DFT results

GaAuS2(010) slab (space group Cc), film 12.6 angstroms in thickness
functional: rev-vdW-DF2
calculated bandgap energy: 1.58 eV

Ir3RhIn4 (space group I4/mmm), (100) surface, 11.4 Å film
functional: HSE
calculated bandgap energy: 0.00 eV